Relaxed structures from a DFT study of AlH2(acac) adsorbed on Al/Cu-terminated θ-CuAl2(101)

They can include metastable forms and reference structures, such as a clean host or a free molecule. Learned potentials proposed many of the starting structures, and made any amorphous part.

A slab (Al49C5Cu24H9O2), relaxed in rev-vdW-DF2 with the first 30 atoms held:
89
Lattice="12.0884 0 0 -3.0221 11.6434 0 0 0 22.5" pbc="T T F"
Al 3.979 2.763 6
Al 10.023 2.763 6
Al 0.957 6.644 6
Al 7.001 6.644 6
Al -2.065 10.525 6
Al 3.979 10.525 6
Cu 0 1.254 6.348
Cu 6.044 1.254 6.348
Cu 3.022 5.135 6.348
Cu 9.066 5.135 6.348
Cu 0 9.016 6.348
Cu 6.044 9.016 6.348
Al 0.957 3.626 6.696
Al 7.001 3.626 6.696
Al 3.979 7.507 6.696
Al 10.023 7.507 6.696
Al 0.957 11.388 6.696
Al 7.001 11.388 6.696
Al 2.065 1.235 7.896
Al 8.11 1.235 7.896
Al -0.957 5.116 7.896
Al 5.088 5.116 7.896
Al 2.065 8.997 7.896
Al 8.11 8.997 7.896
Cu 3.022 3.607 8.244
Cu 9.066 3.607 8.244
Cu 0 7.488 8.244
Cu 6.044 7.488 8.244
Cu 3.022 11.369 8.244
Cu 9.066 11.369 8.244
Al 5.059 2.076 8.569
Al 11.108 2.1 8.579
Al 2.06 5.954 8.626
Al 8.099 5.971 8.605
Al -0.993 9.84 8.565
Al 5.087 9.853 8.59
Al 7.021 3.548 9.682
Al 4.003 7.464 9.738
Al 0.95 11.34 9.729
Al 7.019 11.372 9.74
Al 0.958 3.554 9.763
Al 10.048 7.448 9.79
Cu 2.997 2.043 10.133
Cu 9.054 2.049 10.146
Cu 2.987 9.814 10.105
Cu -0.033 5.896 10.153
Cu 6.076 5.94 10.226
Cu 9.019 9.832 10.181
Al 0.934 0.52 10.506
Al 7.027 0.493 10.47
Al 3.955 4.384 10.51
Al 9.906 4.395 10.544
Al 0.965 8.241 10.475
Al 7.07 8.221 10.515
Al -0.911 9.847 11.503
Al 5.032 1.914 11.627
Al 4.981 9.735 11.575
Al 11.062 1.987 11.67
Al 2.002 5.895 11.725
Cu 6.032 4.153 11.886
Cu 3.04 0.445 12.034
Cu 9.082 0.404 12.008
Cu 0.02 4.276 12.037
Al 7.904 5.932 12.041
Cu 2.981 8.199 11.974
Cu 9.3 8.266 12.045
Al 1.647 2.498 12.35
Al 7.729 2.485 12.335
Al 4.739 6.519 12.31
Al 1.703 10.321 12.321
Al -1.427 6.238 12.352
Al 7.479 10.143 12.461
H 9.547 8.986 13.456
O 7.261 6.585 13.732
C 5.831 6.599 14.114
O 7.246 9.301 14.191
Al 8.421 7.877 14.332
H 5.837 4.459 14.502
H 5.344 11.138 14.738
C 5.414 7.868 14.755
C 5.984 9.093 14.776
C 5.561 5.396 15.012
H 4.491 5.339 15.267
H 4.447 7.797 15.261
C 5.431 10.3 15.452
H 9.012 7.615 15.772
H 6.142 5.468 15.948
H 4.44 10.094 15.876
H 6.107 10.634 16.257

A slab (Al49C5Cu24H9O2), relaxed in rev-vdW-DF2 with the first 30 atoms held:
89
Lattice="12.0884 0 0 -3.0221 11.6434 0 0 0 22.5" pbc="T T F"
Al 3.979 2.763 6
Al 10.023 2.763 6
Al 0.957 6.644 6
Al 7.001 6.644 6
Al -2.065 10.525 6
Al 3.979 10.525 6
Cu 0 1.254 6.348
Cu 6.044 1.254 6.348
Cu 3.022 5.135 6.348
Cu 9.066 5.135 6.348
Cu 0 9.016 6.348
Cu 6.044 9.016 6.348
Al 0.957 3.626 6.696
Al 7.001 3.626 6.696
Al 3.979 7.507 6.696
Al 10.023 7.507 6.696
Al 0.957 11.388 6.696
Al 7.001 11.388 6.696
Al 2.065 1.235 7.896
Al 8.11 1.235 7.896
Al -0.957 5.116 7.896
Al 5.088 5.116 7.896
Al 2.065 8.997 7.896
Al 8.11 8.997 7.896
Cu 3.022 3.607 8.244
Cu 9.066 3.607 8.244
Cu 0 7.488 8.244
Cu 6.044 7.488 8.244
Cu 3.022 11.369 8.244
Cu 9.066 11.369 8.244
Al 5.076 2.098 8.578
Al 11.131 2.091 8.586
Al 2.024 5.948 8.595
Al 8.103 5.954 8.621
Al 5.05 9.833 8.589
Al -0.968 9.851 8.588
Al 10.039 7.476 9.718
Al 7 11.338 9.739
Al 0.957 11.371 9.689
Al 0.961 3.578 9.82
Al 7.004 3.567 9.765
Al 3.963 7.444 9.755
Cu 3.014 2.046 10.134
Cu 9.039 2.038 10.13
Cu 6.013 5.92 10.133
Cu 9.037 9.811 10.115
Cu -0.009 5.914 10.228
Cu 2.992 9.796 10.159
Al 0.992 0.458 10.462
Al 6.979 0.507 10.507
Al 10.037 4.353 10.533
Al 0.993 8.195 10.509
Al 6.997 8.26 10.482
Al 3.924 4.404 10.559
Al 11.081 1.922 11.601
Al 5.022 2.004 11.65
Al 5.085 9.795 11.59
Al 8.041 5.902 11.681
Al -1.022 9.727 11.654
Al 2.007 5.849 11.786
Cu 3.023 0.411 12.023
Cu 9.07 0.43 12.025
Cu 6.061 4.306 12.04
Cu 9.033 8.22 11.978
Cu -0.067 4.212 12.149
Cu 3.104 8.234 12.112
Al 1.641 10.344 12.207
Al 1.619 2.4 12.31
Al 7.689 2.505 12.341
Al 4.79 6.449 12.31
Al -1.374 6.5 12.277
Al 7.736 10.328 12.326
H 2.405 8.984 13.412
O 1.622 5.893 13.616
C 0.374 5.153 13.944
C -0.717 6.133 14.306
Al 2.23 7.411 14.415
H 10.43 5.644 14.594
H 1.509 3.544 14.874
C -0.533 7.398 14.902
H -1.734 9.165 14.908
O 0.619 8.004 14.989
C 0.666 4.215 15.104
H -0.215 3.591 15.32
H 9.436 7.669 15.258
C -1.697 8.184 15.412
H 3.264 7.339 15.607
H 0.914 4.787 16.019
H -1.548 8.377 16.486

A slab (Al49C5Cu24H9O2), relaxed in rev-vdW-DF2 with the first 30 atoms held:
89
Lattice="12.0884 0 0 -3.0221 11.6434 0 0 0 22.5" pbc="T T F"
Al 3.979 2.763 6
Al 10.023 2.763 6
Al 0.957 6.644 6
Al 7.001 6.644 6
Al -2.065 10.525 6
Al 3.979 10.525 6
Cu 0 1.254 6.348
Cu 6.044 1.254 6.348
Cu 3.022 5.135 6.348
Cu 9.066 5.135 6.348
Cu 0 9.016 6.348
Cu 6.044 9.016 6.348
Al 0.957 3.626 6.696
Al 7.001 3.626 6.696
Al 3.979 7.507 6.696
Al 10.023 7.507 6.696
Al 0.957 11.388 6.696
Al 7.001 11.388 6.696
Al 2.065 1.235 7.896
Al 8.11 1.235 7.896
Al -0.957 5.116 7.896
Al 5.088 5.116 7.896
Al 2.065 8.997 7.896
Al 8.11 8.997 7.896
Cu 3.022 3.607 8.244
Cu 9.066 3.607 8.244
Cu 0 7.488 8.244
Cu 6.044 7.488 8.244
Cu 3.022 11.369 8.244
Cu 9.066 11.369 8.244
Al 5.076 2.082 8.607
Al 11.132 2.113 8.582
Al 8.069 5.945 8.584
Al 2.042 5.957 8.607
Al -0.977 9.839 8.597
Al 5.068 9.849 8.579
Al 0.978 11.344 9.749
Al 6.979 11.373 9.68
Al 0.965 3.575 9.799
Al 7.007 3.571 9.769
Al 9.937 7.433 9.795
Al 4.003 7.452 9.766
Cu 3.012 2.049 10.147
Cu 9.063 2.07 10.122
Cu 3.055 9.828 10.139
Cu -0.026 5.921 10.176
Cu 6.04 5.941 10.173
Cu 9.051 9.832 10.151
Al 1.077 8.327 10.419
Al 0.997 0.521 10.468
Al 7.005 0.567 10.514
Al 4.008 4.344 10.512
Al 10.009 4.475 10.467
Al 7.024 8.264 10.558
Al 11.122 1.971 11.591
Al 2.059 5.895 11.598
Al -0.906 9.868 11.593
Al 5.095 2.003 11.716
Al 5.08 9.838 11.668
Al 8.086 5.891 11.78
Cu 3.093 0.449 12.045
Cu 9.041 0.562 12.03
Cu 6.064 4.256 11.995
Cu 3.095 8.223 12.044
Cu -0.021 4.293 12.118
Al -0.69 7.194 12.134
Cu 9.121 8.358 12.091
Al 7.736 10.531 12.216
Al 1.697 2.503 12.346
Al 1.862 10.448 12.341
Al 8.308 3.074 12.363
Al 4.7 6.378 12.355
O 8.575 5.665 13.626
H 8.707 8.518 13.643
O -0.973 6.616 13.879
C 9.053 4.305 13.966
C 10.501 4.281 14.222
C -0.613 5.259 14.188
Al 9.388 7.098 14.371
H 1.468 5.756 14.543
H 10.85 3.327 14.633
H 7.191 3.814 14.964
C 0.645 5.196 15.009
C 8.269 3.82 15.191
H 0.968 4.157 15.155
H 8.569 2.795 15.459
H 9.297 7.244 15.943
H 0.448 5.65 15.997
H 8.439 4.473 16.065

A slab (Al49C5Cu24H9O2), relaxed in rev-vdW-DF2 with the first 30 atoms held:
89
Lattice="12.0884 0 0 -3.0221 11.6434 0 0 0 22.5" pbc="T T F"
Al 3.979 2.763 6
Al 10.023 2.763 6
Al 0.957 6.644 6
Al 7.001 6.644 6
Al -2.065 10.525 6
Al 3.979 10.525 6
Cu 0 1.254 6.348
Cu 6.044 1.254 6.348
Cu 3.022 5.135 6.348
Cu 9.066 5.135 6.348
Cu 0 9.016 6.348
Cu 6.044 9.016 6.348
Al 0.957 3.626 6.696
Al 7.001 3.626 6.696
Al 3.979 7.507 6.696
Al 10.023 7.507 6.696
Al 0.957 11.388 6.696
Al 7.001 11.388 6.696
Al 2.065 1.235 7.896
Al 8.11 1.235 7.896
Al -0.957 5.116 7.896
Al 5.088 5.116 7.896
Al 2.065 8.997 7.896
Al 8.11 8.997 7.896
Cu 3.022 3.607 8.244
Cu 9.066 3.607 8.244
Cu 0 7.488 8.244
Cu 6.044 7.488 8.244
Cu 3.022 11.369 8.244
Cu 9.066 11.369 8.244
Al 5.069 2.086 8.584
Al 11.127 2.103 8.578
Al 2.058 5.944 8.594
Al 8.112 5.976 8.589
Al -1.005 9.838 8.589
Al 5.074 9.847 8.596
Al 7.012 3.579 9.728
Al 3.978 7.452 9.732
Al 0.96 11.326 9.748
Al 7.003 11.372 9.696
Al 0.984 3.55 9.764
Al 10.024 7.462 9.807
Cu 3.021 2.042 10.139
Cu 9.053 2.053 10.118
Cu 0.005 5.898 10.118
Cu 6.033 5.954 10.173
Cu 3.01 9.811 10.161
Cu 9.005 9.808 10.217
Al 0.96 0.501 10.509
Al 6.996 0.51 10.507
Al 10.095 4.323 10.483
Al 3.981 4.405 10.532
Al 0.966 8.222 10.487
Al 6.956 8.291 10.525
Al 8.129 5.825 11.562
Al -0.97 9.776 11.561
Al 5.043 2.016 11.656
Al 11.088 1.966 11.689
Al 2.053 5.854 11.697
Al 4.937 9.817 11.777
Cu 3.06 0.426 12.028
Cu 9.08 0.472 11.973
Cu 0.057 4.274 12.039
Cu 6.064 4.325 11.99
Cu 3 8.127 11.984
Cu 9.148 8.17 12.138
Al 7.715 2.549 12.313
Al -1.268 6.357 12.294
Al 1.641 10.241 12.331
Al 7.613 10.29 12.32
Al 1.69 2.5 12.353
Al 4.939 6.668 12.412
H 4.723 9.824 13.654
O 5.771 7.301 14.037
O 7.414 9.537 14.01
C 8.539 8.538 14.079
H -2.114 10.128 14.483
C 6.878 6.654 14.648
C 8.092 7.251 14.643
Al 5.779 9.046 14.645
H 6.006 4.692 14.675
C 9.629 9.181 14.924
H -1.588 8.513 14.997
H 8.885 6.689 15.147
C 6.515 5.398 15.357
H 7.407 4.902 15.762
H 9.259 9.392 15.945
H 5.817 5.612 16.185
H 5.519 9.154 16.198

A slab (Al49C5Cu24H9O2), relaxed in rev-vdW-DF2 with the first 30 atoms held:
89
Lattice="12.0884 0 0 -3.0221 11.6434 0 0 0 22.5" pbc="T T F"
Al 3.979 2.763 6
Al 10.023 2.763 6
Al 0.957 6.644 6
Al 7.001 6.644 6
Al -2.065 10.525 6
Al 3.979 10.525 6
Cu 0 1.254 6.348
Cu 6.044 1.254 6.348
Cu 3.022 5.135 6.348
Cu 9.066 5.135 6.348
Cu 0 9.016 6.348
Cu 6.044 9.016 6.348
Al 0.957 3.626 6.696
Al 7.001 3.626 6.696
Al 3.979 7.507 6.696
Al 10.023 7.507 6.696
Al 0.957 11.388 6.696
Al 7.001 11.388 6.696
Al 2.065 1.235 7.896
Al 8.11 1.235 7.896
Al -0.957 5.116 7.896
Al 5.088 5.116 7.896
Al 2.065 8.997 7.896
Al 8.11 8.997 7.896
Cu 3.022 3.607 8.244
Cu 9.066 3.607 8.244
Cu 0 7.488 8.244
Cu 6.044 7.488 8.244
Cu 3.022 11.369 8.244
Cu 9.066 11.369 8.244
Al 5.086 2.094 8.594
Al 11.099 2.072 8.594
Al 2.056 5.973 8.585
Al 8.094 5.974 8.589
Al -0.936 9.838 8.609
Al 5.031 9.828 8.6
Al 0.95 3.582 9.738
Al 7.008 3.602 9.71
Al 0.969 11.371 9.714
Al 10.027 7.443 9.761
Al 3.97 7.465 9.794
Al 6.962 11.325 9.768
Cu 2.998 2.069 10.115
Cu -0.04 5.921 10.132
Cu 6.031 5.946 10.137
Cu 9.075 9.788 10.078
Cu 9.058 2.015 10.171
Cu 3.019 9.823 10.276
Al 0.958 0.532 10.458
Al 7.048 0.472 10.526
Al 4.023 4.371 10.477
Al 9.993 4.392 10.507
Al 0.933 8.273 10.518
Al 6.98 8.318 10.57
Al 5.055 1.994 11.635
Al 2.008 5.785 11.572
Al 11.093 2.01 11.683
Al 8.049 5.916 11.664
Al -0.989 9.823 11.7
Al 5.102 9.733 11.799
Cu 2.973 0.51 11.984
Cu -0.022 4.313 12.025
Cu 6.053 4.318 12.026
Cu 9.103 8.24 12.03
Cu 2.943 8.075 12.073
Cu 9.088 0.493 12.22
Al 7.783 2.673 12.249
Al 8.107 10.626 12.209
Al 1.693 2.611 12.335
Al -1.366 6.421 12.343
Al 4.726 6.388 12.341
Al 1.71 10.565 12.307
H 2.198 8.271 13.482
O 4.951 9.929 13.656
C 5.36 11.319 14.009
O 2.405 10.645 14.056
Al 3.455 9.138 14.346
C 5.935 0.202 14.609
C 7.258 0.466 14.553
H 4.055 1.235 14.634
H 7.284 10.571 14.714
H 7.574 1.385 15.057
C 6.462 11.216 15.059
H 9.901 0.566 15.28
C 4.901 1.012 15.307
H 5.322 1.958 15.672
H 3.566 8.644 15.84
H 6.061 10.786 15.996
H 4.488 0.45 16.162
